DFT-PBE run on Sc₄YAlN₆ in C2/m finished: density ρ = 4.520 g/cm3, mean nearest-neighbour (NN) spacing = 2.216 angstrom, cell length a = 16.62 angstrom, b-axis length = 3.196 angstrom, lattice parameter c = 5.558 angstrom, lattice angle β of the conventional cell = 109.1 deg
DFT-PBEsol run on In2AlSb3 in I-4m2 finished: density ρ = 5.282 g/cm3, mean nearest-neighbour (NN) spacing = 2.746 angstrom, cell length a = 4.519 angstrom, lattice parameter c = 19.15 angstrom, mean Sb-site bond distance (CN = 4) = 2.767 angstrom
DFT-PBEsol run on alpha-sodium aluminum dioxide in R-3m finished: density ρ = 3.591 g/cm3, mean nearest-neighbour (NN) spacing = 2.039 angstrom, cell length a = 2.873 angstrom, lattice parameter c = 15.90 angstrom, mean Na-site bond distance (CN = 6) = 2.336 angstrom; vs experimental value: density = 3.61 g/cm³ (α-NaFeO2 type, high-pressure form, synthesised at 110 kbar and 900 C), a = 2.868, c = 15.88 Å (α-NaFeO2 type, high-pressure form, synthesised at 110 kbar and 900 C)
rev-vdW-DF2 run on MoVSe₄ in P-6m2 finished: density ρ = 6.318 g/cm3, mean nearest-neighbour (NN) spacing = 2.516 angstrom, cell length a = 3.311 angstrom, lattice parameter c = 12.81 angstrom, mean Se-site bond distance (CN = 3) = 2.516 angstrom
DFT (LDA) run on Cd3HgSTe3 in Ima2 finished: density ρ = 6.514 g/cm3, mean nearest-neighbour (NN) spacing = 2.622 angstrom, cell length a = 8.844 angstrom, b-axis length = 8.808 angstrom, lattice parameter c = 12.47 angstrom
DFT-PBE run on cubic potassium tetrahydridoborate in F-43m, -2% uniaxial strain along [110] finished: density ρ = 1.198 g/cm3, mean nearest-neighbour (NN) spacing = 1.491 angstrom, shortest center-to-vertex distance in the B coordination polyhedron = 1.229 angstrom, largest B–ligand distance in the first coordination shell = 1.230 angstrom, avg. transverse strain εT = 0.535 %; vs experimental value: unstrained KBH4 (cubic, F-43m): density = 1.178 g/cm³
DFT-PBE run on SrSnTi₂O₆ in P4/mmm finished: density ρ = 5.384 g/cm3, mean nearest-neighbour (NN) spacing = 2.133 angstrom, cell length a = 3.944 angstrom, lattice parameter c = 7.893 angstrom, mean Ti-site bond distance (CN = 6) = 1.972 angstrom
DFT-PBE run on HfZrMo2O8 in C222 finished: density ρ = 5.939 g/cm3, mean nearest-neighbour (NN) spacing = 2.037 angstrom, cell length a = 5.586 angstrom, b-axis length = 10.56 angstrom, lattice parameter c = 5.588 angstrom, mean Mo-site bond distance (CN = 6) = 2.050 angstrom
DFT-PBEsol run on MnTe (manganese monotelluride) in P6₃/mmc finished: density ρ = 7.052 g/cm3, mean nearest-neighbour (NN) spacing = 2.781 angstrom, cell length a = 3.989 angstrom, lattice parameter c = 6.238 angstrom, mean Te-site bond distance (CN = 6) = 2.781 angstrom; vs experimental value: density = 6 g/cm³ (hexagonal, 298 K), a = 4.132, c = 6.712 Å (NiAs type)
DFT-PBEsol run on beta-LaSc₃B₄O₁₂ finished: density ρ = 3.824 g/cm3, mean nearest-neighbour (NN) spacing = 1.536 angstrom, cell length a = 9.832 angstrom, lattice parameter c = 7.921 angstrom, mean Sc-site bond distance (CN = 6) = 2.100 angstrom; vs experimental value: LaSc3B4O12 (monoclinic, C2/c): density = 3.8 g/cm³ (single crystal, undoped)
DFT-PBE run on ZrSi₅N₈ in Pm finished: density ρ = 3.489 g/cm3, mean nearest-neighbour (NN) spacing = 1.762 angstrom, cell length a = 7.831 angstrom, b-axis length = 3.005 angstrom, lattice parameter c = 7.881 angstrom, lattice angle β of the conventional cell = 118.1 deg
PBE+D3(BJ) run on WSSe in P-6m2 finished: density ρ = 8.781 g/cm3, mean nearest-neighbour (NN) spacing = 2.473 angstrom, cell length a = 3.214 angstrom, lattice parameter c = 12.46 angstrom, mean W-site bond distance (CN = 6) = 2.473 angstrom
DFT-PBE run on MnTe₂ (manganese ditelluride) in Pa-3, -1.5% biaxial strain in the (110) plane finished: density ρ = 7.136 g/cm3, mean nearest-neighbour (NN) spacing = 2.704 angstrom, shortest center-to-vertex distance in the Te coordination polyhedron = 2.701 angstrom, largest Te–ligand distance in the first coordination shell = 2.765 angstrom, (110) out-of-plane strain = 1.128 %; vs experimental value: unstrained MnTe2 (Pa-3): density = 6.15 g/cm³ (from lattice constant)
DFT-PBEsol run on Ti (titanium) in P6/mmm finished: density ρ = 4.823 g/cm3, mean nearest-neighbour (NN) spacing = 2.671 angstrom, cell length a = 4.515 angstrom, lattice parameter c = 2.800 angstrom, shortest interatomic distance involving Ti = 2.607 angstrom; vs experimental value: a = 4.614, c = 2.832 Å (omega, polycrystal, metastable phase retained after 11 GPa shock, high purity, neutron diffraction); Ti (hex, P63/mmc): density = 4.51 g/cm³
DFT (LDA) run on Sc₆C₅N in C2/m finished: density ρ = 4.005 g/cm3, mean nearest-neighbour (NN) spacing = 2.244 angstrom, cell length a = 5.587 angstrom, b-axis length = 9.661 angstrom, lattice parameter c = 5.600 angstrom, lattice angle β of the conventional cell = 109.4 deg
DFT-PBE run on Al₅P₂As₂Sb in R3m finished: density ρ = 3.289 g/cm3, mean nearest-neighbour (NN) spacing = 2.447 angstrom, cell length a = 4.055 angstrom, lattice parameter c = 49.83 angstrom, mean Al-site bond distance (CN = 4) = 2.488 angstrom
DFT-PBEsol run on Zr5VN6 in C2/m finished: density ρ = 7.184 g/cm3, mean nearest-neighbour (NN) spacing = 2.214 angstrom, cell length a = 10.04 angstrom, b-axis length = 4.514 angstrom, lattice parameter c = 6.353 angstrom, lattice angle β of the conventional cell = 108.4 deg
DFT-r2SCAN run on TaVN₂ in P-6m2, P-6m2 order with 33% unlike pairs finished: density ρ = 9.489 g/cm3, mean nearest-neighbour (NN) spacing = 2.006 angstrom, cell length a = 3.539 angstrom, lattice parameter c = 12.58 angstrom
DFT-PBEsol run on InGa2TiSb4 in Pmm2 finished: density ρ = 5.360 g/cm3, mean nearest-neighbour (NN) spacing = 2.686 angstrom, cell length a = 4.371 angstrom, b-axis length = 4.417 angstrom, lattice parameter c = 12.66 angstrom, mean Ti-site bond distance (CN = 4) = 2.696 angstrom
DFT-PBE run on IrNi3 in R-3m finished: density ρ = 12.58 g/cm3, mean nearest-neighbour (NN) spacing = 2.520 angstrom, cell length a = 2.615 angstrom, lattice parameter c = 24.64 angstrom, mean Ni-site bond distance (CN = 12) = 2.572 angstrom
DFT-r2SCAN run on Hg3SnSe2Te2 in Pmmm finished: density ρ = 8.774 g/cm3, mean nearest-neighbour (NN) spacing = 2.956 angstrom, cell length a = 4.208 angstrom, b-axis length = 5.983 angstrom, lattice parameter c = 8.522 angstrom, mean Hg-site bond distance (CN = 6) = 3.014 angstrom
r2SCAN+D3(BJ) run on HfPtS4 in P3m1 finished: density ρ = 6.661 g/cm3, mean nearest-neighbour (NN) spacing = 2.459 angstrom, cell length a = 3.575 angstrom, lattice parameter c = 11.30 angstrom, mean Pt-site bond distance (CN = 6) = 2.394 angstrom
DFT-PBEsol run on Au6CSi2 in P-62m finished: density ρ = 14.19 g/cm3, cell length a = 7.797 angstrom, lattice parameter c = 2.778 angstrom
DFT-PBE run on Ru2FeSi in Fm-3m (remark: doubtful) finished: density ρ = 9.240 g/cm3, mean nearest-neighbour (NN) spacing = 2.556 angstrom, cell length a = 5.902 angstrom, mean Si-site bond distance (CN = 8) = 2.556 angstrom